Relaxed structures from a DFT study of Mo on Si's site at the Si core of the basal 90° Shockley partial in SiC (P63mc)

They can include metastable forms and reference structures, such as a clean host or a free molecule. Learned potentials proposed many of the starting structures, and made any amorphous part.

The defect in the dipole's cell (C448MoSi447, net moment 2 μB), relaxed in r2SCAN:
896
Lattice="19.5304 -20.1947 -1.4829 17.7455 20.1947 1.5496 0 0 12.3107" pbc="T T T"
C 7.014 -2.98 -0.085
C 28.072 -2.635 -0.099
Si 5.337 -2.253 -0.105
C 19.111 -17.968 -0.038
Si 20.908 -17.344 -0.038
C 20.988 -15.45 -0.013
C 15.697 -15.417 -0.017
Si 17.468 -14.797 -0.011
Si 22.779 -14.826 -0.005
C 17.501 -12.905 0.012
C 22.815 -12.921 0.022
Si 15.737 -12.276 0.013
Si 21.042 -12.287 0.02
Si 26.389 -12.313 0.046
C 10.428 -10.417 0.023
C 15.735 -10.396 0.033
C 21.05 -10.392 0.04
Si 13.961 -9.779 0.033
Si 19.27 -9.761 0.041
C 8.647 -7.953 0.005
Si 10.419 -7.358 0.037
C 31.819 -5.318 0.023
Si 6.936 -4.853 -0.033
Si 28.154 -4.585 0.015
C 33.771 -2.81 -0.022
Si 32.013 -2.137 -0.035
C 26.398 -10.394 0.053
Si 24.616 -9.749 0.05
C 13.939 -7.901 0.051
C 19.245 -7.864 0.061
C 24.609 -7.834 0.066
C 29.972 -7.816 0.055
Si 15.693 -7.259 0.061
Si 21.016 -7.232 0.067
Si 26.391 -7.181 0.068
C 10.411 -5.509 0.062
C 15.64 -5.375 0.086
C 20.96 -5.341 0.089
C 26.366 -5.264 0.082
Si 12.137 -4.819 0.085
Si 17.387 -4.728 0.092
Si 22.727 -4.695 0.097
C 12.083 -2.934 0.134
C 17.272 -2.835 0.117
C 22.607 -2.801 0.127
Si 15.477 -2.219 0.126
Si 20.782 -2.188 0.121
Si 26.169 -2.077 0.119
C 20.57 -0.304 0.14
Si 18.765 0.323 0.131
Si 10.32 -2.407 0.157
C 15.252 -0.333 0.154
Si 13.425 0.279 0.199
Si 24.036 0.369 0.194
C 25.826 -0.223 0.294
C 9.898 -0.573 0.453
C 8.311 -0.558 1.1
C 29.694 -0.108 1.273
C 4.442 -2.876 1.446
Si 7.892 -2.391 1.441
Si 2.72 -2.213 1.448
C 2.937 -0.318 1.408
Si 4.764 0.293 1.363
Si 31.461 0.411 1.415
C 4.942 2.184 1.427
Si 6.781 2.769 1.437
Si 18.253 -17.33 1.504
C 23.66 -15.47 1.53
C 18.333 -15.439 1.525
Si 14.835 -14.777 1.525
Si 20.114 -14.811 1.53
C 14.857 -12.894 1.548
Si 13.091 -12.272 1.549
Si 7.767 -7.351 1.537
C 7.78 -5.495 1.52
C 31.14 -2.769 1.523
Si 34.687 -2.182 1.522
Mo 29.154 -2.103 1.549
C 34.894 -0.288 1.485
Si 36.695 0.335 1.497
C 31.608 2.294 1.493
Si 33.376 2.893 1.508
Si 28.168 3.018 1.52
C 6.822 4.678 1.494
C 28.179 4.867 1.539
Si 29.949 5.45 1.536
Si 10.429 10.443 1.546
C 15.801 12.311 1.53
C 21.101 12.283 1.533
Si 17.586 12.932 1.526
Si 22.872 12.886 1.534
Si 12.245 12.977 1.528
C 17.649 14.825 1.504
C 22.91 14.763 1.51
Si 14.109 15.489 1.499
Si 19.439 15.452 1.499
C 19.563 17.349 1.467
Si 17.821 17.997 1.466
C 20.152 -12.913 1.554
C 25.489 -12.944 1.577
Si 18.384 -12.282 1.555
Si 23.712 -12.296 1.567
C 13.087 -10.406 1.567
C 18.387 -10.394 1.575
C 23.723 -10.391 1.584
Si 11.312 -9.808 1.565
Si 16.612 -9.765 1.576
Si 21.939 -9.756 1.584
Si 27.291 -9.744 1.596
C 11.3 -7.946 1.576
C 16.584 -7.876 1.597
C 21.922 -7.853 1.603
C 27.294 -7.813 1.604
Si 13.052 -7.298 1.592
Si 18.347 -7.243 1.603
Si 23.699 -7.213 1.609
Si 29.078 -7.157 1.593
C 13.017 -5.425 1.62
C 18.289 -5.356 1.627
C 23.653 -5.314 1.63
C 29.087 -5.191 1.583
Si 9.542 -4.918 1.602
Si 14.749 -4.752 1.63
Si 20.046 -4.715 1.633
Si 25.431 -4.651 1.635
Si 30.952 -4.649 1.562
C 10.511 2.086 1.649
C 21.246 2.229 1.647
C 26.433 2.378 1.635
Si 12.304 2.77 1.648
Si 17.699 2.838 1.641
Si 22.985 2.876 1.645
C 12.237 4.674 1.605
C 17.614 4.726 1.612
C 22.92 4.759 1.61
Si 8.628 5.289 1.561
Si 14.02 5.333 1.604
Si 19.378 5.365 1.607
Si 24.664 5.428 1.595
C 8.637 7.222 1.556
C 13.991 7.241 1.579
C 19.339 7.258 1.583
C 24.643 7.298 1.576
C 29.954 7.32 1.557
Si 12.204 7.867 1.57
Si 17.558 7.88 1.579
Si 22.869 7.893 1.579
Si 28.179 7.92 1.561
C 12.206 9.782 1.551
C 17.551 9.771 1.557
C 22.856 9.765 1.562
Si 15.777 10.408 1.551
Si 21.089 10.396 1.555
Si 26.397 10.379 1.565
C 9.558 -3.087 1.667
C 14.648 -2.859 1.663
C 19.925 -2.822 1.657
C 25.329 -2.75 1.675
Si 12.866 -2.26 1.682
Si 18.119 -2.202 1.657
Si 23.469 -2.16 1.672
C 17.915 -0.316 1.671
C 23.212 -0.281 1.722
Si 16.103 0.309 1.684
Si 21.412 0.337 1.684
C 15.936 2.202 1.651
C 12.576 -0.377 1.765
Si 10.705 0.186 1.892
Si 26.627 0.525 1.87
Si 7.495 0.207 2.747
Si 28.853 0.533 2.781
C 5.624 -0.359 2.873
C 19.111 -17.968 3.041
Si 20.907 -17.345 3.04
Si 6.936 -4.853 3.044
C 7.014 -2.98 2.993
Si 5.337 -2.253 2.973
C 32.262 -0.253 2.977
Si 2.08 0.322 2.956
Si 34.054 0.354 3.021
C 7.688 2.106 2.967
C 2.247 2.214 2.979
C 34.216 2.244 3.045
C 29.007 2.389 3.039
Si 4.06 2.827 2.975
Si 30.77 2.941 3.039
Si 5.932 5.333 3.034
C 14.98 14.844 3.044
C 20.292 14.807 3.043
Si 22.073 15.422 3.04
Si 16.784 15.467 3.039
C 16.91 17.364 3.012
C 20.987 -15.451 3.065
C 15.691 -15.424 3.06
Si 17.465 -14.801 3.067
Si 22.779 -14.827 3.073
C 17.5 -12.908 3.089
C 22.815 -12.922 3.1
Si 15.736 -12.276 3.09
Si 21.042 -12.287 3.098
Si 26.389 -12.313 3.124
C 10.428 -10.417 3.101
C 15.735 -10.397 3.11
C 21.05 -10.392 3.118
C 26.398 -10.395 3.13
Si 13.961 -9.78 3.11
Si 19.27 -9.761 3.119
Si 24.615 -9.751 3.128
C 8.647 -7.953 3.082
C 13.939 -7.901 3.129
C 19.245 -7.865 3.139
C 24.607 -7.837 3.144
C 29.972 -7.818 3.131
Si 10.419 -7.358 3.115
Si 15.693 -7.259 3.139
Si 21.016 -7.232 3.145
Si 26.388 -7.185 3.148
C 10.411 -5.509 3.139
C 31.819 -5.317 3.108
C 33.77 -2.809 3.08
Si 32.011 -2.14 3.06
Si 9.546 2.694 3.139
C 9.529 4.628 3.119
C 14.935 4.711 3.149
C 25.546 4.827 3.133
C 30.813 4.815 3.069
Si 11.321 5.298 3.134
Si 16.709 5.354 3.145
Si 22.03 5.38 3.145
Si 27.301 5.464 3.088
C 11.311 7.223 3.111
C 16.671 7.253 3.121
C 21.995 7.266 3.121
C 27.294 7.325 3.098
Si 9.531 7.868 3.095
Si 14.885 7.874 3.115
Si 20.22 7.883 3.118
Si 25.519 7.911 3.111
C 9.536 9.792 3.084
C 14.882 9.774 3.093
C 20.208 9.767 3.098
C 25.511 9.771 3.105
Si 13.106 10.419 3.087
Si 18.439 10.404 3.092
Si 23.738 10.385 3.098
C 13.128 12.331 3.07
C 18.459 12.3 3.069
C 23.739 12.258 3.078
Si 14.922 12.947 3.065
Si 20.236 12.918 3.067
C 15.64 -5.376 3.164
C 20.959 -5.341 3.168
C 26.359 -5.273 3.166
Si 12.137 -4.819 3.163
Si 17.387 -4.728 3.17
Si 22.727 -4.695 3.176
Si 28.145 -4.595 3.154
C 12.083 -2.934 3.211
C 17.272 -2.835 3.195
C 22.606 -2.801 3.208
C 28.045 -2.667 3.226
Si 10.32 -2.407 3.234
Si 15.477 -2.219 3.204
Si 20.782 -2.188 3.2
Si 26.174 -2.086 3.244
C 15.252 -0.333 3.232
C 20.57 -0.304 3.218
Si 18.765 0.323 3.208
C 13.244 2.172 3.2
C 18.603 2.215 3.184
C 23.865 2.259 3.19
Si 15.018 2.819 3.185
Si 20.355 2.851 3.18
Si 25.571 2.964 3.172
C 20.274 4.737 3.151
Si 13.425 0.279 3.277
Si 24.043 0.369 3.274
C 25.84 -0.221 3.378
C 9.898 -0.573 3.53
C 8.311 -0.558 4.178
C 29.626 -0.205 4.371
Si 4.764 0.293 4.44
C 4.442 -2.876 4.524
Si 7.892 -2.391 4.519
Si 2.72 -2.213 4.527
C 2.938 -0.318 4.486
Si 31.419 0.385 4.497
C 4.942 2.184 4.505
Si 6.781 2.769 4.515
C 19.563 17.349 4.545
Si 17.821 17.997 4.546
C 18.016 19.893 4.519
Si 18.249 -17.332 4.581
C 23.66 -15.471 4.608
C 18.331 -15.441 4.602
Si 14.834 -14.777 4.603
Si 20.112 -14.812 4.608
C 14.857 -12.894 4.626
C 20.151 -12.913 4.632
Si 13.091 -12.273 4.627
Si 18.383 -12.283 4.632
Si 23.712 -12.296 4.645
C 13.087 -10.406 4.645
Si 11.312 -9.807 4.642
Si 7.767 -7.351 4.615
C 7.78 -5.495 4.598
Si 30.925 -4.661 4.64
C 30.999 -2.759 4.602
Si 34.689 -2.183 4.607
Si 29.196 -2.058 4.61
C 34.894 -0.289 4.566
Si 36.694 0.335 4.576
C 31.589 2.274 4.572
Si 33.364 2.882 4.585
Si 28.167 3.018 4.598
C 6.822 4.677 4.571
C 28.179 4.867 4.616
Si 8.628 5.289 4.639
Si 29.948 5.449 4.614
C 8.637 7.221 4.633
C 29.954 7.319 4.635
Si 12.204 7.867 4.648
Si 28.179 7.92 4.638
C 12.206 9.781 4.629
C 17.551 9.771 4.635
C 22.856 9.765 4.639
Si 10.429 10.442 4.622
Si 15.777 10.408 4.629
Si 21.089 10.396 4.633
Si 26.397 10.379 4.642
C 15.801 12.311 4.607
C 21.101 12.283 4.611
Si 17.586 12.932 4.604
Si 22.872 12.886 4.612
Si 12.245 12.977 4.607
C 17.648 14.825 4.582
C 22.91 14.763 4.588
Si 14.108 15.489 4.583
Si 19.439 15.452 4.577
C 25.489 -12.944 4.655
C 18.387 -10.395 4.653
C 23.723 -10.391 4.663
Si 16.611 -9.765 4.653
Si 21.939 -9.756 4.662
Si 27.29 -9.747 4.674
C 11.3 -7.946 4.654
C 16.584 -7.876 4.674
C 21.922 -7.853 4.681
C 27.293 -7.82 4.682
Si 13.052 -7.298 4.67
Si 18.347 -7.244 4.681
Si 23.699 -7.213 4.687
Si 29.079 -7.175 4.674
C 13.016 -5.425 4.698
C 18.288 -5.356 4.705
C 23.651 -5.315 4.71
C 29.091 -5.247 4.667
Si 9.542 -4.918 4.68
Si 14.749 -4.752 4.708
Si 20.046 -4.715 4.711
Si 25.427 -4.65 4.717
C 9.558 -3.087 4.744
C 14.648 -2.859 4.74
C 19.925 -2.822 4.736
Si 18.118 -2.202 4.735
C 17.915 -0.316 4.749
C 10.511 2.086 4.726
C 15.936 2.202 4.729
C 21.247 2.229 4.724
C 26.431 2.386 4.715
Si 12.304 2.77 4.726
Si 17.699 2.838 4.719
Si 22.985 2.875 4.723
C 12.237 4.674 4.682
C 17.614 4.726 4.689
C 22.92 4.759 4.687
Si 14.02 5.333 4.682
Si 19.378 5.365 4.685
Si 24.664 5.428 4.671
C 13.992 7.241 4.657
C 19.339 7.258 4.661
C 24.643 7.298 4.654
Si 17.558 7.88 4.656
Si 22.869 7.893 4.656
C 25.309 -2.752 4.77
Si 12.866 -2.26 4.76
Si 23.463 -2.16 4.757
C 12.576 -0.377 4.843
C 23.213 -0.28 4.8
Si 16.103 0.309 4.761
Si 21.413 0.338 4.761
Si 10.705 0.186 4.97
Si 26.623 0.541 4.96
Si 7.495 0.207 5.824
Si 28.835 0.546 5.875
C 5.624 -0.36 5.951
Si 2.081 0.322 6.034
C 7.688 2.106 6.045
C 19.108 -17.969 6.117
Si 20.906 -17.345 6.117
C 20.986 -15.451 6.143
C 15.691 -15.424 6.138
Si 17.464 -14.801 6.144
Si 6.936 -4.853 6.122
C 7.014 -2.98 6.07
C 33.742 -2.81 6.146
Si 5.338 -2.254 6.05
Si 31.972 -2.15 6.131
C 32.244 -0.263 6.051
Si 34.043 0.35 6.097
C 2.247 2.214 6.057
C 34.21 2.24 6.122
C 29.01 2.393 6.115
Si 4.06 2.827 6.052
Si 30.769 2.943 6.118
C 30.813 4.816 6.147
Si 5.932 5.333 6.111
C 13.128 12.329 6.149
C 18.459 12.299 6.147
Si 14.922 12.945 6.144
Si 20.236 12.918 6.145
C 14.981 14.841 6.124
C 20.292 14.807 6.121
Si 22.073 15.422 6.118
Si 16.785 15.466 6.118
C 16.911 17.363 6.094
Si 22.778 -14.827 6.15
C 17.499 -12.908 6.167
C 22.815 -12.922 6.178
Si 15.736 -12.276 6.168
Si 21.041 -12.287 6.176
Si 26.389 -12.314 6.202
C 10.428 -10.416 6.178
C 15.735 -10.397 6.188
C 21.05 -10.392 6.196
C 26.398 -10.396 6.209
Si 13.961 -9.779 6.188
Si 19.27 -9.761 6.196
Si 24.617 -9.748 6.206
C 8.647 -7.953 6.16
C 13.938 -7.901 6.207
C 19.245 -7.865 6.217
C 24.612 -7.831 6.222
C 29.974 -7.828 6.211
Si 10.419 -7.358 6.193
Si 15.693 -7.259 6.216
Si 21.016 -7.232 6.223
Si 26.395 -7.178 6.224
C 10.411 -5.509 6.217
C 15.64 -5.376 6.242
C 20.959 -5.341 6.246
C 26.377 -5.256 6.24
C 31.814 -5.316 6.183
Si 12.137 -4.819 6.24
Si 17.386 -4.728 6.247
Si 28.176 -4.578 6.201
C 28.164 -2.605 6.184
Si 9.546 2.693 6.217
C 9.529 4.628 6.196
C 14.935 4.711 6.227
C 20.275 4.737 6.229
C 25.545 4.83 6.212
Si 11.321 5.298 6.211
Si 16.709 5.354 6.223
Si 22.03 5.38 6.222
Si 27.3 5.465 6.165
C 11.311 7.222 6.189
C 16.671 7.252 6.198
C 21.995 7.266 6.199
C 27.294 7.325 6.176
Si 9.531 7.867 6.173
Si 14.885 7.874 6.193
Si 20.22 7.883 6.196
Si 25.519 7.911 6.189
C 9.537 9.791 6.161
C 14.883 9.773 6.171
C 20.208 9.767 6.175
C 25.511 9.771 6.183
Si 13.106 10.418 6.165
Si 18.439 10.403 6.17
Si 23.738 10.385 6.175
C 23.74 12.258 6.156
Si 22.726 -4.695 6.255
C 12.083 -2.934 6.289
C 17.27 -2.835 6.272
C 22.601 -2.801 6.289
Si 10.32 -2.407 6.312
Si 15.477 -2.219 6.281
Si 20.78 -2.188 6.279
Si 26.212 -2.077 6.296
C 15.252 -0.333 6.309
C 20.57 -0.304 6.296
Si 18.765 0.323 6.286
C 13.244 2.172 6.278
C 18.603 2.215 6.262
C 23.865 2.259 6.268
Si 15.018 2.819 6.262
Si 20.355 2.851 6.258
Si 25.569 2.968 6.251
Si 13.425 0.279 6.355
Si 24.043 0.368 6.352
C 25.838 -0.221 6.457
C 9.898 -0.573 6.608
C 8.311 -0.558 7.255
C 29.625 -0.194 7.452
Si 4.765 0.293 7.518
C 4.444 -2.876 7.601
Si 7.892 -2.391 7.596
Si 2.722 -2.214 7.604
C 2.939 -0.318 7.563
C 34.888 -0.291 7.64
Si 31.416 0.387 7.576
C 4.943 2.184 7.583
C 31.59 2.275 7.649
Si 6.781 2.768 7.592
C 6.822 4.677 7.649
C 19.564 17.349 7.624
Si 17.822 17.996 7.625
C 18.016 19.892 7.597
Si 18.25 -17.332 7.658
C 23.66 -15.471 7.685
C 18.331 -15.441 7.68
Si 14.834 -14.776 7.681
Si 20.113 -14.812 7.685
C 14.857 -12.894 7.703
C 20.151 -12.913 7.71
C 25.489 -12.945 7.733
Si 13.091 -12.272 7.704
Si 18.383 -12.283 7.71
Si 23.713 -12.295 7.722
C 13.087 -10.406 7.722
C 18.387 -10.394 7.73
C 23.724 -10.389 7.74
Si 11.312 -9.807 7.72
Si 16.611 -9.765 7.731
Si 21.94 -9.755 7.739
C 11.3 -7.946 7.732
Si 7.767 -7.351 7.693
Si 13.051 -7.298 7.748
Si 29.079 -7.172 7.748
C 7.78 -5.495 7.676
C 29.092 -5.238 7.737
Si 30.925 -4.659 7.719
C 31.002 -2.758 7.685
Si 34.676 -2.184 7.678
Si 29.21 -2.049 7.661
Si 36.691 0.334 7.652
Si 33.364 2.882 7.663
Si 28.167 3.02 7.675
C 28.179 4.868 7.692
Si 8.628 5.289 7.716
Si 24.663 5.429 7.75
Si 29.949 5.451 7.691
C 8.637 7.221 7.711
C 13.992 7.24 7.734
C 19.339 7.257 7.738
C 24.642 7.299 7.732
C 29.954 7.32 7.712
Si 12.205 7.865 7.726
Si 17.559 7.88 7.734
Si 22.869 7.893 7.734
Si 28.179 7.921 7.716
C 12.207 9.779 7.707
C 17.551 9.771 7.712
C 22.856 9.765 7.717
Si 10.43 10.438 7.701
Si 15.777 10.408 7.706
Si 21.089 10.396 7.711
Si 26.397 10.379 7.72
C 15.802 12.31 7.686
C 21.101 12.282 7.688
Si 17.587 12.931 7.682
Si 22.872 12.886 7.689
Si 12.243 12.975 7.685
C 17.649 14.824 7.66
C 22.911 14.763 7.665
Si 14.103 15.486 7.657
Si 19.44 15.452 7.655
Si 27.29 -9.747 7.751
C 16.584 -7.876 7.752
C 21.924 -7.851 7.758
C 27.294 -7.818 7.759
Si 18.347 -7.244 7.759
Si 23.702 -7.21 7.764
C 13.016 -5.425 7.775
C 18.288 -5.356 7.782
C 23.658 -5.311 7.785
Si 9.542 -4.918 7.757
Si 14.748 -4.752 7.785
Si 20.045 -4.715 7.789
Si 25.438 -4.646 7.79
C 9.558 -3.087 7.822
C 14.648 -2.859 7.818
C 19.921 -2.822 7.813
C 25.34 -2.747 7.829
Si 12.865 -2.26 7.838
Si 18.116 -2.202 7.813
Si 23.474 -2.158 7.827
C 17.914 -0.316 7.826
Si 16.102 0.309 7.839
Si 21.413 0.338 7.839
C 10.511 2.086 7.804
C 15.936 2.203 7.806
C 21.247 2.229 7.802
C 26.431 2.388 7.792
Si 12.304 2.77 7.803
Si 17.699 2.838 7.796
Si 22.985 2.875 7.801
C 12.237 4.673 7.76
C 17.614 4.726 7.767
C 22.92 4.759 7.765
Si 14.021 5.332 7.759
Si 19.378 5.365 7.763
C 12.576 -0.377 7.92
C 23.214 -0.28 7.877
Si 10.705 0.186 8.048
Si 26.623 0.542 8.038
Si 7.495 0.207 8.902
C 5.624 -0.36 9.028
Si 28.835 0.553 8.954
C 7.014 -2.98 9.148
Si 5.338 -2.254 9.128
C 32.244 -0.261 9.128
Si 2.081 0.322 9.11
C 7.688 2.106 9.122
C 2.247 2.214 9.134
Si 4.06 2.827 9.13
C 19.111 -17.968 9.194
Si 20.908 -17.344 9.194
C 20.987 -15.45 9.22
C 15.692 -15.423 9.216
Si 17.466 -14.801 9.222
Si 22.779 -14.826 9.228
C 17.5 -12.907 9.245
Si 15.737 -12.275 9.246
C 8.647 -7.953 9.238
Si 6.936 -4.853 9.2
C 33.744 -2.81 9.223
C 28.168 -2.602 9.226
Si 31.974 -2.148 9.207
Si 34.045 0.35 9.173
C 34.211 2.241 9.199
C 29.01 2.398 9.192
Si 30.77 2.945 9.196
C 30.813 4.818 9.225
Si 5.932 5.333 9.189
Si 27.3 5.467 9.242
C 9.536 9.789 9.24
C 14.883 9.773 9.249
Si 13.106 10.418 9.243
Si 18.439 10.403 9.247
C 13.128 12.33 9.226
C 18.459 12.299 9.225
C 23.739 12.258 9.234
Si 14.922 12.945 9.221
Si 20.236 12.918 9.223
C 14.979 14.842 9.2
C 20.293 14.806 9.198
Si 22.074 15.422 9.195
Si 16.783 15.466 9.194
C 16.902 17.364 9.167
C 22.815 -12.921 9.255
Si 21.042 -12.286 9.253
Si 26.389 -12.313 9.279
C 10.428 -10.416 9.256
C 15.735 -10.396 9.265
C 21.05 -10.391 9.273
C 26.398 -10.395 9.286
Si 13.961 -9.779 9.265
Si 19.27 -9.76 9.273
Si 24.617 -9.748 9.283
C 13.938 -7.901 9.285
C 19.246 -7.864 9.294
C 24.612 -7.83 9.299
C 29.974 -7.826 9.286
Si 10.419 -7.358 9.27
Si 15.693 -7.259 9.294
Si 21.017 -7.232 9.3
Si 26.396 -7.177 9.301
C 10.411 -5.509 9.295
C 15.64 -5.376 9.32
C 20.959 -5.341 9.322
C 26.379 -5.254 9.317
C 31.814 -5.315 9.261
Si 12.137 -4.819 9.318
Si 17.386 -4.728 9.325
Si 22.727 -4.694 9.329
Si 28.178 -4.575 9.27
C 18.602 2.215 9.339
C 23.866 2.259 9.346
Si 9.546 2.693 9.294
Si 15.018 2.819 9.34
Si 20.354 2.851 9.335
Si 25.57 2.968 9.329
C 9.529 4.628 9.274
C 14.935 4.711 9.305
C 20.274 4.737 9.306
C 25.545 4.83 9.29
Si 11.321 5.298 9.289
Si 16.709 5.354 9.301
Si 22.03 5.381 9.3
C 11.311 7.221 9.267
C 16.671 7.252 9.276
C 21.995 7.266 9.276
C 27.294 7.327 9.252
Si 9.531 7.866 9.251
Si 14.885 7.873 9.27
Si 20.22 7.883 9.274
Si 25.519 7.911 9.266
C 20.208 9.767 9.253
C 25.51 9.772 9.26
Si 23.737 10.385 9.253
C 12.083 -2.934 9.367
C 17.27 -2.835 9.35
C 22.603 -2.801 9.357
Si 10.32 -2.407 9.39
Si 15.477 -2.219 9.359
Si 20.78 -2.188 9.353
Si 26.214 -2.076 9.368
C 15.252 -0.333 9.387
C 20.569 -0.304 9.372
Si 13.425 0.279 9.432
Si 18.764 0.323 9.363
Si 24.043 0.368 9.43
C 13.244 2.172 9.355
C 25.84 -0.221 9.535
C 9.898 -0.573 9.686
C 8.311 -0.558 10.333
C 29.623 -0.188 10.527
C 2.938 -0.318 10.641
Si 4.764 0.293 10.595
Si 18.254 -17.33 10.735
C 4.442 -2.876 10.679
Si 7.892 -2.391 10.674
Si 2.72 -2.213 10.681
Si 34.691 -2.183 10.749
Si 29.212 -2.04 10.713
C 34.897 -0.289 10.713
Si 36.696 0.335 10.727
Si 31.422 0.39 10.654
C 4.942 2.184 10.66
C 31.591 2.278 10.727
Si 6.781 2.769 10.67
Si 33.366 2.884 10.741
C 6.822 4.677 10.727
C 17.649 14.824 10.736
C 22.911 14.763 10.743
Si 14.103 15.487 10.735
Si 19.44 15.452 10.731
C 19.564 17.349 10.698
Si 17.822 17.996 10.698
C 18.017 19.892 10.671
C 23.66 -15.47 10.763
C 18.333 -15.439 10.757
Si 14.836 -14.773 10.758
Si 20.114 -14.811 10.763
C 14.858 -12.892 10.781
C 20.152 -12.912 10.787
C 25.489 -12.944 10.81
Si 13.091 -12.272 10.783
Si 18.384 -12.282 10.787
Si 23.713 -12.295 10.8
C 13.087 -10.406 10.8
C 18.387 -10.394 10.808
C 23.723 -10.39 10.817
Si 11.312 -9.807 10.798
Si 16.612 -9.765 10.809
Si 21.939 -9.756 10.816
Si 27.29 -9.746 10.828
C 11.3 -7.946 10.81
C 16.584 -7.876 10.829
C 21.922 -7.852 10.836
C 27.294 -7.818 10.836
Si 7.767 -7.351 10.77
Si 13.051 -7.298 10.825
Si 18.347 -7.243 10.836
Si 23.7 -7.212 10.841
Si 29.079 -7.171 10.822
C 7.78 -5.495 10.754
C 29.093 -5.239 10.808
Si 9.542 -4.918 10.835
Si 30.926 -4.657 10.798
C 31.004 -2.753 10.766
Si 28.167 3.027 10.751
C 12.237 4.674 10.838
C 17.614 4.726 10.845
C 22.92 4.76 10.843
C 28.178 4.874 10.769
Si 8.628 5.289 10.794
Si 14.021 5.333 10.837
Si 19.378 5.365 10.84
Si 24.663 5.429 10.828
Si 29.949 5.453 10.769
C 8.637 7.221 10.789
C 13.992 7.24 10.812
C 19.339 7.257 10.816
C 24.643 7.299 10.81
C 29.954 7.321 10.79
Si 12.204 7.865 10.803
Si 17.559 7.88 10.812
Si 22.869 7.893 10.812
Si 28.179 7.92 10.794
C 12.207 9.779 10.784
C 17.551 9.771 10.79
C 22.856 9.765 10.795
Si 10.43 10.439 10.778
Si 15.777 10.408 10.784
Si 21.089 10.396 10.789
Si 26.397 10.379 10.798
C 15.802 12.31 10.762
C 21.101 12.282 10.766
Si 17.587 12.931 10.759
Si 22.872 12.886 10.767
Si 12.243 12.976 10.762
C 13.016 -5.425 10.853
C 18.289 -5.356 10.859
C 23.653 -5.314 10.862
Si 14.749 -4.752 10.863
Si 20.046 -4.715 10.866
Si 25.43 -4.648 10.863
C 9.558 -3.087 10.9
C 14.648 -2.859 10.896
C 19.925 -2.822 10.89
C 25.314 -2.751 10.891
Si 12.865 -2.26 10.916
Si 18.118 -2.202 10.89
Si 23.463 -2.159 10.898
C 17.915 -0.316 10.904
Si 16.103 0.309 10.917
Si 21.411 0.338 10.915
C 10.511 2.086 10.882
C 15.936 2.202 10.884
C 21.246 2.229 10.879
C 26.433 2.387 10.869
Si 12.304 2.77 10.881
Si 17.699 2.838 10.874
Si 22.985 2.876 10.878
C 12.576 -0.377 10.998
C 23.209 -0.28 10.952
Si 10.705 0.186 11.125
Si 26.625 0.541 11.118
Si 7.495 0.207 11.98
Si 28.849 0.569 12.034
C 5.624 -0.359 12.106
C 32.269 -0.254 12.197
Si 2.081 0.322 12.188
Si 34.058 0.354 12.246
C 7.688 2.106 12.2
C 2.247 2.214 12.212
Si 4.06 2.827 12.207
C 16.912 17.363 12.241
C 34.217 2.244 12.276
C 29.013 2.415 12.264
Si 30.775 2.951 12.273
C 30.816 4.822 12.302
Si 5.932 5.334 12.267
Si 27.3 5.465 12.322
C 11.311 7.222 12.344
C 27.294 7.325 12.331
Si 9.531 7.868 12.329
Si 14.885 7.874 12.348
Si 25.519 7.911 12.344
C 9.537 9.792 12.318
C 14.883 9.773 12.326
C 20.208 9.767 12.331
C 25.511 9.772 12.338
Si 13.106 10.418 12.32
Si 18.439 10.403 12.325
Si 23.738 10.385 12.331
C 13.128 12.329 12.303
C 18.459 12.299 12.302
C 23.739 12.258 12.312
Si 14.922 12.945 12.298
Si 20.236 12.918 12.3
C 14.982 14.841 12.275
C 20.292 14.807 12.276
Si 22.073 15.422 12.273
Si 16.785 15.466 12.271
C 13.244 2.172 12.433
C 18.603 2.215 12.417
C 23.864 2.259 12.423
Si 9.546 2.694 12.372
Si 15.018 2.819 12.418
Si 20.354 2.851 12.413
Si 25.57 2.965 12.407
C 9.529 4.628 12.352
C 14.935 4.711 12.383
C 20.274 4.737 12.384
C 25.546 4.828 12.368
Si 11.321 5.298 12.367
Si 16.709 5.354 12.378
Si 22.03 5.381 12.378
C 16.671 7.252 12.354
C 21.995 7.266 12.354
Si 20.22 7.883 12.351
C 18.016 19.893 13.75
